First-principles data

Crystal, Symmetry, System, Method, Remark, Result
gas-phase reaction BiH2(hmds) → BiH2 + hmds, -, hmds: bis(trimethylsilyl)amido, ωB97M-V//PBE0-D3(BJ), not checked against measurements, bond dissociation enthalpy at 298 K 238.1 kJ/mol; Gibbs energy of reaction at 298 K and 1 bar 180 kJ/mol; Gibbs energy of reaction at 500 K and 1 bar 141 kJ/mol; Gibbs energy of reaction at 700 K and 1 bar 103 kJ/mol
"Zr(NEtMe)4 adsorbed on hydroxylated anatase TiO2(001), with 4.7 terminal OH per nm²", -, "coverage 0.39 per nm², intact", RPBE-D3//r2SCAN+rVV10, "not checked against measurements; the gap nearly closes, so it's sensitive to the cell and method; the real surface's reconstruction is left out; at best metastable, as a reacted form is lower in r2SCAN+rVV10", adsorption energy (negative if bound) -1.10 eV
electron ionization of gaseous FeCl(CO)2 with neutral loss of FeCl(CO) to leave CO⁺ and 2 free electrons, -, -, CCSD(T)//ωB97X-D3(BJ), not checked against measurements; a ground state's spin is unsure, thermochemical threshold energy at 0 K 14.71 eV
CoSi2, "Fm-3m, cubic", "tungsten dopant on a cobalt site, Δμi ≤ 0 and vacancy E_f ≥ 0 as the only bounds on the rich limits, no limits from other compounds", optB86b-vdW on r2SCAN geometries, not checked against measurements, "solution energy (Co-rich, W from bulk W) 3.30 eV; solution energy (Si-rich, W from bulk W) 1.95 eV"
amorphous InGaZnO4 cooled from the melt at 3 K/ps, -, "O atom (bonded to 3 In and 1 Ga; 3.23 Å from the defect) at an O vacancy (charge 0; the missing O was bonded to 2 In and 1 Ga; nearest metals Ga at 1.6 Å, In at 1.8 Å, In at 2.4 Å, Ga at 3.3 Å and Zn at 3.4 Å)", LAK on r2SCAN geometries, such values missed their lab check; a learned potential made the glass, quadrupole coupling C_Q of ¹⁷O 3.99 MHz
AlN, -, "silicon dopant on an aluminum site paired with an aluminum vacancy defect, charge -2, atom: N with 1 Si at 1.68 Å and 2 Al at 1.83 to 1.84 Å, 1.7 Å from the defect", r2SCAN ΔSCF, such values missed their lab check, core-level N 1s binding-energy shift (relative to the perfect crystal) -1.59 eV; initial-state part of the N 1s shift (relative to the perfect crystal) -1.61 eV; final-state (screening) part of the N 1s shift (relative to the perfect crystal) 0.02 eV
a-In–Ga–Zn–O with cation ratio In:Ga:Zn = 1:4:1, -, "O atom (bonded to 1 In and 2 Ga; 3.08 Å from the defect) at interstitial H (charge +1; as a hydroxyl; nearest metals Ga at 2.3 Å, Zn at 2.5 Å, Ga at 2.5 Å, Ga at 2.5 Å and Zn at 2.8 Å)", r²SCAN, "not checked against measurements; a learned potential made the glass; without the cell's charged background, about 0.2 eV higher per unit of positive charge; with the core hole its sign may differ", initial-state O 1s binding-energy shift (relative to its element's mean in the defect-free film) -0.07 eV; initial-state O 1s binding-energy shift (relative to the same atom without the defect) 0.13 eV
gas-phase dissociative electron attachment e⁻ + SbEt2 → SbEt⁻ + C2H5, -, -, PBE0-D3(BJ)//ωB97X-D3(BJ), not checked against measurements, thermochemical threshold energy at 0 K 1.06 eV
the second transition state in the aqueous oxidation of the Si-H bond of Si(OSiH3)3-H (a cluster model of silicon's native oxide) by H2O2, -, "3 further explicit waters, etchant at 1 mol/L, multistep oxidation; at this point: H-O forms, Si-H breaks, O-O breaks and H transfer", B3LYP-D4/C-PCM, -, Si-H distance (bond to the leaving group) 1.588 Å; magnitude of the imaginary frequency 665 cm-1
In3Pd2, "P-3m1, trigonal", -, r²SCAN, not checked against measurements, "product ρλ of resistivity and mean free path (constant mean free path, along a) 13.2 ×10⁻¹⁶ Ω m²; product ρλ of resistivity and mean free path (constant mean free path, along c) 19.5 ×10⁻¹⁶ Ω m²; product ρλ of resistivity and mean free path (constant mean free path, averaged over directions) 14.8 ×10⁻¹⁶ Ω m²"
the gas-phase dissociative electron attachment e⁻ + Ta(NtBu)(NMe2) → Ta(NMe2) + NtBu⁻, -, -, ωB97M-V//ωB97X-D3(BJ), not checked against measurements, thermochemical threshold energy at 0 K 5.49 eV
"Ru (0001), bare", -, "reaction Ru(chd)(CO)3 → C9H7O3Ru* + H* (by C-H scission; Ru(chd)(CO)3 = tricarbonyl(1,3-cyclohexadiene)ruthenium) at a full inhibitor layer of pyridine (bound by pyridine → pyridine*; 2.5 per nm²), surface cell area 1.57 nm²", optB88-vdW//r2SCAN+rVV10, "not checked against measurements; no path to this product was searched; the inhibitors move aside, over an unknown barrier", reaction energy (from the separated reactants to the adsorbed products) -1.72 eV
"hydroxylated α-cristobalite SiO2(101) (single silanols, 4.9 OH/nm²)", -, "band of the O-H stretch of weakly hydrogen-bonded OH bonded to Si (one mode per cell) at the reacting site after the step O-MoCl4* + H2O → O-MoCl3(OH)* + HCl (earlier: MoCl5 binds at O-H and loses Cl as HCl), 1.6 nm² surface cell", PBEsol, the product may have lower forms, mean length of the stretching bonds 0.994 Å
isolated W adatom on the bare TaC(100) surface, -, unreacted on the surface, PBEsol, the same calculation in r2SCAN+rVV10 missed its lab check, binding energy against the free atom (positive if bound) 5.14 eV
bare RuAl (110) substrate, -, "C atom (in C12H13Ru; bonded to H, 2 C and Ru, and to Ru of the surface) of reacted (benzene)(1,3-cyclohexadiene)ruthenium (split into C12H13Ru (on Al and Ru) and H (on Ru)), surface coverage 1.00 nm⁻²", PBEsol ΔSCF on r2SCAN+rVV10 geometries, "its lab check passed, but had no case like this; other products may be lower", "core-level C 1s binding energy (from the Fermi level, calibrated to one measured line) 284.80 eV"
GaAs, -, "hydrogen dopant on an arsenic site, q = +2, H relaxed off-site, no electron–phonon scattering, defect density 1e20 cm⁻³", PBEsol (partly with r2SCAN force constants) + T-matrix and Boltzmann transport, "the same calculation in r2SCAN missed its lab check on dopants that give free carriers; the defect's scattering is probably a little low; rough, as an atom is too loosely held to be harmonic", mean phonon-defect scattering rate from the force-constant change alone (0.5 THz) 2.2 ns⁻¹; mean phonon-defect scattering rate from the force-constant change alone (1 THz) 58 ns⁻¹; mean phonon-defect scattering rate from the force-constant change alone (1.5 THz) 62 ns⁻¹; mean phonon-defect scattering rate from the force-constant change alone (2 THz) 93 ns⁻¹; mean phonon-defect scattering rate from the force-constant change alone (3 THz) 64 ns⁻¹; mean phonon-defect scattering rate from the force-constant change alone (4 THz) 24 ns⁻¹
"hydrogenated amorphous silicon carbonitride (a-SiCN:H, 39 at.% H, Si36N22C28H54 cell)", -, "reaction Si-CH3 + HBr → Si-Br + CH4 of one molecule with one Si-CH3 bond, mean of representative bonds, n = 3", r2SCAN on r2SCAN+rVV10 geometries, the same calculation in r2SCAN+rVV10 missed its lab check on reaction energies; the glass is a bond-switching model, "reaction energy (from the free gas and the empty glass, with the by-product removed to the gas, negative if favourable) -1.19 eV"
LuSi, Cmcm, stoichiometric crystal, RPBE + transition-state theory with r2SCAN vibrations, the same calculation in r2SCAN missed its lab check on diffusion in compounds; a lower path may exist, Arrhenius activation energy at 300 °C of the net-transport (not tracer) diffusivity of whole formula units (along b) 4.56 eV; log10 of the net-transport (not tracer) diffusivity of whole formula units in cm²/s at 100 °C (along b) -60.8; log10 of the net-transport (not tracer) diffusivity of whole formula units in cm²/s at 300 °C (along b) -39.3; log10 of the net-transport (not tracer) diffusivity of whole formula units in cm²/s at 400 °C (along b) -33.4
layered hexagonal (held flat) GaN with Y on 33.3% of the cation sites, -, "stress-free, one quasi-random Ga32Y16N48 cell", PBEsol, the same calculation in HSE06 missed its lab check, calculated band gap (counting any defect levels) 1.13 eV
Mg atom inserted into amorphous Al2SiO5, -, averaged over the lowest-energy site in each cell, r²SCAN, "not checked against measurements; a learned potential made the glass; a charge between them is left out, as it didn't stay on the guest", transition level above valence band (+2/0) 3.31 eV
Nb3SnS6, "P63/mcm, hexagonal", r2SCAN-optimized geometry, LAK + Boltzmann transport with a constant mean free path, "the same calculation in r2SCAN missed its lab check; so anisotropic that a polycrystal's value can lie far from the mean; numerically unsure, as it hardly conducts in one direction", apparent carrier density from the size of the mean Hall coefficient at 295 K 0.414 ×10²² cm⁻³
beta-Si3N4, "P63/m, hexagonal", "hafnium dopant on a silicon site, charge 0, atom: N with 2 Si at 1.71 Å and 1 Hf at 2.00 Å, 2.0 Å from the defect", r²SCAN, -, Bader charge of N (ground state) -2.12 e; change in the Bader charge of N (from the perfect crystal) 0.19 e
pair of neutral Si and S atoms in vacuum, -, lowest-lying electronic state obtained, scalar-relativistic r2SCAN, -, highest occupied orbital energy (0.4 Å apart) -6.44 eV; highest occupied orbital energy (0.45 Å apart) -5.80 eV; highest occupied orbital energy (0.5 Å apart) -5.03 eV; highest occupied orbital energy (0.6 Å apart) -4.82 eV; highest occupied orbital energy (0.7 Å apart) -4.26 eV; highest occupied orbital energy (0.8 Å apart) -3.89 eV
the aqueous cleavage of the Si-O bond of SiH2(OH)-OSiH3 (a cluster model of hydrogen silsesquioxane) by HF2⁻, -, "3 further explicit waters, etchant at 1 mol/L, associative path", ωB97M-V/SMD//B3LYP-D4, "this method missed its lab check; no saddle was found, so a constrained structure stands in for it", "Gibbs energy of the second transition state relative to the separated reactants (Si-O breaks and H transfer, 25 °C) 40.5 kJ/mol"